Calculated properties

BaLa₂SnO₆ (space group R3) by r2SCAN => density 6.188 g/cm³, mean NN distance 2.205 angstrom, unit cell dimension a 6.102 angstrom, lattice parameter c 15.73 angstrom, mean bond length between the Ba site and its 6 nearest neighbours 2.708 angstrom
Al2SeSTe (space group Cc) by r2SCAN => density 3.557 g/cm³, mean NN distance 2.373 angstrom, unit cell dimension a 10.23 angstrom, cell length b 10.18 angstrom, lattice parameter c 7.202 angstrom, conventional unit-cell parameter β 133.2 deg
CsTaF₃ (space group Pm3̄m) by r2SCAN => density 7.460 g/cm³, mean NN distance 2.357 angstrom, unit cell dimension a 4.354 angstrom, mean bond length between the Ta site and its 6 nearest neighbours 2.177 angstrom
InB₃As₄ (space group Cm) by r2SCAN => density 5.481 g/cm³, mean NN distance 2.138 angstrom, unit cell dimension a 12.01 angstrom, cell length b 3.570 angstrom, lattice parameter c 6.399 angstrom, conventional unit-cell parameter β 99.21 deg
Ga₂Al₂PBi₃ (space group P3m1) by r2SCAN => density 6.125 g/cm³, mean NN distance 2.600 angstrom, unit cell dimension a 4.322 angstrom, lattice parameter c 14.27 angstrom, mean bond length between the Bi site and its 4 nearest neighbours 2.706 angstrom
L12 NiAu₃ by r2SCAN => density 17.08 g/cm³, mean NN distance 2.816 angstrom, unit cell dimension a 3.982 angstrom, d_min(Au–any atom) 2.816 angstrom
BaPtZn₂Si (space group I4mm) by r2SCAN => density 7.919 g/cm³, mean NN distance 2.674 angstrom, unit cell dimension a 4.457 angstrom, lattice parameter c 10.37 angstrom, mean bond length between the Pt site and its 5 nearest neighbours 2.608 angstrom
V₃Ta₅ (space group P4/mmm) by r2SCAN => density 13.47 g/cm³, mean NN distance 2.728 angstrom, unit cell dimension a 3.184 angstrom, lattice parameter c 12.87 angstrom, mean bond length between the Ta site and its 8 nearest neighbours 2.788 angstrom
Si₂CGe (space group Pmm2), -1.5% uniaxial strain along [010] by PBEsol => density 3.819 g/cm³, mean NN distance 2.072 angstrom
ordered Cd₀.₂₅Hg₀.₇₅Se (space group Cm) by r2SCAN => density 7.270 g/cm³, mean NN distance 2.668 angstrom, unit cell dimension a 16.14 angstrom, cell length b 4.368 angstrom, lattice parameter c 7.549 angstrom, conventional unit-cell parameter β 117.9 deg
CdZn₅S₃Te₃ (space group P3m1) by r2SCAN => density 5.103 g/cm³, mean NN distance 2.455 angstrom, unit cell dimension a 4.104 angstrom, lattice parameter c 20.49 angstrom, mean bond length between the Cd site and its 4 nearest neighbours 2.684 angstrom
Li2NbSbO6 (space group R-3) by HSE06 => density 5.185 g/cm³, mean NN distance 1.968 angstrom, unit cell dimension a 5.132 angstrom, lattice parameter c 13.67 angstrom, mean bond length between the Sb site and its 6 nearest neighbours 1.972 angstrom
Mg₃PBr₃ (space group Pm3̄m) by r2SCAN => density 3.572 g/cm³, mean NN distance 2.713 angstrom, unit cell dimension a 5.426 angstrom, mean bond length between the Mg site and its 6 nearest neighbours 2.713 angstrom
KRbTiF4Cl2 (space group Cm) by HSE06 => density 2.746 g/cm³, mean NN distance 2.197 angstrom, unit cell dimension a 12.47 angstrom, cell length b 6.006 angstrom, lattice parameter c 5.162 angstrom, conventional unit-cell parameter β 93.17 deg
Cs₂RbRhCl₆ (space group Fm3̄m) by r2SCAN => density 3.480 g/cm³, mean NN distance 2.722 angstrom, unit cell dimension a 10.84 angstrom, mean bond length between the Rb site and its 6 nearest neighbours 3.068 angstrom
Sn₄Si₃GeSe₁₂ (space group P1) by r²SCAN+rVV10 => density 4.796 g/cm³, mean NN distance 2.379 angstrom, unit cell dimension a 7.088 angstrom, cell length b 7.546 angstrom, lattice parameter c 10.60 angstrom, average distance d_avg from Ge to the 4 nearest atoms 2.367 angstrom
Mn2FeZn (space group F-43m) by r2SCAN => density 6.966 g/cm³, mean NN distance 2.615 angstrom, unit cell dimension a 6.040 angstrom, mean bond length between the Zn site and its 8 nearest neighbours 2.615 angstrom
RhAl3 (space group Pm-3n) by r2SCAN => density 5.281 g/cm³, mean NN distance 2.508 angstrom, unit cell dimension a 4.872 angstrom, mean bond length between the Rh site and its 12 nearest neighbours 2.723 angstrom
Ag₂ZnO₂ (space group Ibam) by r2SCAN => density 5.925 g/cm³, mean NN distance 2.015 angstrom, unit cell dimension a 5.771 angstrom, cell length b 10.73 angstrom, lattice parameter c 5.666 angstrom, mean bond length between the Ag site and its 10 nearest neighbours 2.914 angstrom
TiIn (space group Pmma) by r2SCAN => density 7.049 g/cm³, mean NN distance 2.902 angstrom, unit cell dimension a 4.905 angstrom, cell length b 3.018 angstrom, lattice parameter c 5.178 angstrom, mean bond length between the In site and its 12 nearest neighbours 3.014 angstrom
ordered SrSe₀.₈Te₀.₂ (space group Immm) by r2SCAN => density 4.542 g/cm³, mean NN distance 3.140 angstrom, unit cell dimension a 4.491 angstrom, cell length b 6.379 angstrom, lattice parameter c 22.50 angstrom, mean bond length between the Sr site and its 6 nearest neighbours 3.183 angstrom
Ti₃WAl₂ (space group P3̄m1) by r2SCAN => density 6.625 g/cm³, mean NN distance 2.688 angstrom, unit cell dimension a 4.476 angstrom, lattice parameter c 5.509 angstrom, mean bond length between the W site and its 14 nearest neighbours 2.897 angstrom
Sr₂IrZn (space group R3m) by r2SCAN => density 5.494 g/cm³, mean NN distance 2.850 angstrom, unit cell dimension a 4.348 angstrom, lattice parameter c 23.97 angstrom, mean bond length between the Ir site and its 3 nearest neighbours 2.510 angstrom
Mg₆CdZnO₈ (space group P4/mmm) by r2SCAN => density 4.689 g/cm³, mean NN distance 2.101 angstrom, unit cell dimension a 4.320 angstrom, lattice parameter c 8.571 angstrom, mean bond length between the O site and its 6 nearest neighbours 2.154 angstrom